With HISS + one-dimensional multiphonon theory with HSE06 coupling, we obtain for interstitial C in zinc-blende SiGe (space group F-43m) (an ordered alloy, net spin 1 μB at charge +1 and 0 μB at charge 0) (remark: such values missed their lab check badly, and real capture can be far faster) a hole capture cross section by direct multiphonon emission at 300 K for the defect in charge state 0 of 9.8e-17 cm². With r²SCAN+rVV10, we obtain for wz-Al0.75Sc0.25N with Zr and compensating vacancies on 6.25% and 2.08% of the cation lattice sites, respectively ((0001) film at +3% biaxial strain, one quasi-random Al32Sc12Zr3N48 cell, single domain) (remark: functionals disagree widely) a clamped-ion piezoelectric constant e33 of -0.19 C/m2 and an e33^int of 7.13 C/m2. With optB88-vdW//rev-vdW-DF2, we obtain for CH3C(CH3)(O)NC(CH3)N adsorbed on Cu(111) (remark: the same calculation in rev-vdW-DF2 missed its lab check) a formation energy w.r.t. CH4(g) + NH3(g) + H2O(g) + H2(g) of 5.35 eV. With transition-state theory on optB88-vdW//r²SCAN+rVV10, we obtain for bis(tert-butylimido)bis(dimethylamido)molybdenum adsorbed on a full inhibitor layer of acetic acid (bound by AcOH → C2H3O2* + ½ H2; 7.4 per nm²) on clean W(110) (1.48 nm² cell) (remark: not checked against measurements; with estimated vibrations) a common logarithm of k_des in s⁻¹ for the molecularly adsorbed species leaving intact at 150 °C of 10.3 and a common logarithm of k_des in s⁻¹ for the molecularly adsorbed species leaving intact at 250 °C of 12.2. Calculations on a Zn atom (bonded to 4 O; 3.11 Å from the defect) at interstitial H (charge -1; as a hydroxyl; nearest metals Zn at 2.0 Å, Zn at 2.2 Å, Zn at 2.6 Å, In at 2.6 Å and Zn at 2.7 Å) in amorphous In-Zn oxide (In:Zn = 1:3) with DFT (r2SCAN) (remark: not checked against measurements; a learned potential made the glass; it may ionize in a larger cell; metals trap two of the electrons, and in HSE06 such forms are almost never as stable as charge +1; without the cell's charged background, about 0.2 eV higher per unit of positive charge; with the core hole its sign may differ) yield an initial-state zinc 1s core-electron binding energy minus its mean value in the film without defects of -0.28 eV and an initial-state Zn 1s core-level binding energy shift relative to the same atom in the defect-free structure of -0.05 eV. Calculations on the isolated neutral As–Os diatomic system (lowest electronic state found) with scalar-relativistic r²SCAN yield a highest occupied molecular orbital energy at a separation of 0.35 Å of -3.12 eV, a highest occupied molecular orbital energy at a separation of 0.4 Å of -3.74 eV, a highest occupied molecular orbital energy at a separation of 0.45 Å of -3.99 eV, a highest occupied molecular orbital energy at a separation of 0.5 Å of -3.39 eV, a highest occupied molecular orbital energy at a separation of 0.6 Å of -3.02 eV and a highest occupied molecular orbital energy at a separation of 0.7 Å of -3.22 eV. Calculations on H interstitial in amorphous In-Ga-Zn-O (In:Ga:Zn = 3:1:2) (charge +1, as a hydroxyl whose O is bonded to In at 2.21 Å, In at 2.26 Å, In at 2.37 Å, with the next O 2.52 Å from H) with DFT (r2SCAN) (remark: a learned potential made the glass; this method's wavenumbers just missed their lab check) yield a harmonic ν(O-H) of 3747 cm^-1, an O–H distance of 0.966 angstrom and a Bader charge of the hydrogen atom of 0.57 e. With PBEsol ΔSCF on r²SCAN+rVV10 geometries, we obtain for a surface Ru atom (bonded to 6 Al and 4 Ru, and to O of the adsorbate; level with the adsorbate-free surface's top heavy atom) beside intact adsorbed acetic acid on bare RuAl(110) surface (coverage 1.00 per nm²) (remark: its lab check passed, but had no case like this; its calibration, in a metal, may not carry over) a BE(Ru 3d5/2) relative to the Fermi edge with single-line experimental calibration of 278.68 eV. With ωB97M-V//ωB97X-D3(BJ), we obtain for the reaction SiHCl3(g) + e⁻ → SiHCl2⁺(g) + Cl(g) + 2e⁻ (remark: not checked against measurements) a thermochemical threshold Eth(0 K) of 12.47 eV. Calculations on the reaction 1/2 [RhCl(PF3)2]2(g) + 1/2 H2O(g) → Rh(s) + 2 PF3(g) + 1/4 O2(g) + HCl(g) with RPBE//rev-vdW-DF2 (remark: this method missed its lab check, putting depositions too far uphill) yield a ΔEel for the reaction of 2.09 eV, a reaction free energy at 200 °C with each gas at 1 bar of 0.19 eV, a reaction free energy at 300 °C with each gas at 1 bar of -0.15 eV and a reaction free energy at 400 °C with each gas at 1 bar of -0.49 eV. With rev-vdW-DF2, we obtain for outward diffusive transport of O at the mixed Al–Ir termination of IrAl(110) (2.0 O atoms/nm², from its most stable site 2.15 to 4.3 Å deep to that up to 2.15 Å deep) (remark: not checked against measurements; a whole plane shifted sideways, so it may depend on the slab's size) an overall activation barrier Ea (not ZPE-corrected) of 0.61 eV, a zero-point vibrational energy (ZPVE) correction to the barrier height of -0.02 eV and a rate prefactor ν at 300 °C of 7.8e+12 s⁻¹. Calculations on a Na_In center in bixbyite In2O3 (on the 24d site with 6 O neighbours at a mean 2.19 Å, in the growth that favours it most, with chemical potentials relative to the elements of -2.34 eV for Na and -2.98 eV for In) with r²SCAN with HSE06 band edges + a polaron self-interaction correction (remark: not checked against measurements) yield a defect formation energy ΔHD,q (q = -1, EF = EV) of 5.12 eV.